{"formula": "ZnAl", "sg": "Pm3̄m", "xc": "revPBE", "density of states within about 0.2 eV of the Fermi level [states/eV per atom]": 0.374, "mean Fermi velocity [10⁵ m/s]": 16.98}
{"formula": "Ca₃Hf₃Cd₂C₂", "sg": "P4̄m2", "xc": "LAK", "density of states within about 0.2 eV of the Fermi level [states/eV per atom]": 0.714}
{"formula": "InAl2N2As", "sg": "I-4m2", "case": "on the lattice of GaAl2N2As", "xc": "LDA", "density of states within about 0.2 eV of the Fermi level [states/eV per atom]": 0.157}
{"formula": "B2 CoTi", "sg": "Pm-3m", "xc": "PBE", "density of states within about 0.2 eV of the Fermi level [states/eV per atom]": 0.859, "mean Fermi velocity [10⁵ m/s]": 3.541, "spin polarisation near the Fermi level [%]": 48.46, "largest spin moment on one atom [μB]": 1.015}